Calculated properties

We ran rev-vdW-DF2 on Li2GeCl4 (I4/mmm, #139) and found that its direction-averaged hole mass mh (harmonic mean) is 0.214 m_e. When CuScSe2 (P3m1) is calculated with PBEsol+U, the direction-averaged hole mass mh (harmonic mean) is 0.292 m_e. When CdAuF5 (P-1) (on the lattice of CaAuF5) is calculated with rVV10, the direction-averaged hole mass mh (harmonic mean) is 2.255 m_e. When C10H8N2Te2 (P21/c, #14) is calculated with LDA (remark: doubtful), the direction-averaged hole mass mh (harmonic mean) is 3.174 m_e.